Calculated properties

- RePt$_{5}$ in Cmmm, No. 65: PBEsol+SOC density of states N(E) averaged over approximately E$_{F}$ ± 0.2 eV 1.030 states/eV per atom
- CaNi$_{2}$Si$_{2}$N in I4/mmm, No. 139: MS-PBEl density of states N(E) averaged over approximately E$_{F}$ ± 0.2 eV 0.315 states/eV per atom
- ordered HgSe$_{0.8}$Te$_{0.2}$ in R3m, No. 160, under uniaxial strain of +2.4% in the [0001] direction: HSE06 calculated energy gap 0.0 eV
- CuScO$_{2}$ in C2/m, No. 12: PET-OMAD-S (machine-learned potential) bulk modulus B$_{0}$ 143 GPa
- In$_{2}$NSb in Pmc2$_{1}$, No. 26: r²SCAN+SOC (remark: doubtful: it includes the strain energy of another functional's geometry) E$_{form}$ 0.1 eV/atom
- MgBeSn$_{2}$P$_{4}$ in I-4, No. 82: MS1 atomic volume 22 A^3/atom
- Cu3Sn4 in C2/m: PET-OMat-S (machine-learned potential) atomic volume 20 A^3/atom
- Al$_{6}$Si$_{5}$ in R-3c, No. 167, using the Al$_{6}$Ge$_{5}$ cell parameters: MACE-MPA-0 (machine-learned potential) (remark: without LO-TO splitting) highest phonon wavenumber at q = 0 (without LO–TO splitting) 319 cm^-1
- HfTaNbC3 in P4mm: HSE06 calculated energy gap 0.0 eV
- ordered AlAs$_{0.75}$Sb$_{0.25}$ in Amm2, No. 38: LDA softest optical mode frequency at q = 0 (negative if unstable) 56.32 cm^-1
- CsMg$_{4}$Bi$_{3}$ in P4/mmm, No. 123: r2SCAN (remark: without LO-TO splitting) highest phonon wavenumber at q = 0 (without LO–TO splitting) 260 cm^-1
- K$_{2}$MgZrS$_{4}$ in P2/m, No. 10: WC E$_{form}$ -1.5 eV/atom
- MgCdPt2In2 in P-4m2, -2% biaxial strain in the (001) plane: LDA density of states N(E) averaged over approximately E$_{F}$ ± 0.2 eV 0.406 states/eV per atom
- TiNbMoPt in F-43m, No. 216, using the TiNbMoCo cell parameters: r2SCAN softest optical mode frequency at q = 0 (negative if unstable) 177.2 cm^-1
- Ba2AuAs in Fm-3m: HSE06 (remark: doubtful: it includes the strain energy of another functional's geometry) E$_{form}$ -1.0 eV/atom
- Li$_{2}$Ga in Cmcm, No. 63: HSE06 (remark: without LO-TO splitting) highest phonon wavenumber at q = 0 (without LO–TO splitting) 413 cm^-1